When a Ni_C center in C in Fd-3m (charge +1, spin 1/2, about C2v symmetry, nucleus: C with 4 C at 1.47 to 1.55 Å, 2.59 Å from the atom with the most spin, mean of 2 alike) is calculated with r2SCAN on HSE06 geometries (remark: in a test radical the isotropic part was over 25% off the all-electron value), the isotropic ¹³C hyperfine coupling constant is -5.08 MHz and the ¹³C anisotropic hyperfine parameter b (A∥ = a + 2b) is 2.39 MHz.

When decomposition of Al(CH3)3I* to Al(CH3)2I* + CH3* on D0₂₃-structured (I4/mmm) ZrAl3(110) with Al termination is calculated with optB88-vdW//rev-vdW-DF2 (remark: this method puts whole depositions too far uphill; an adsorbate has partly split), the ΔrE for separately adsorbed species is -0.31 eV.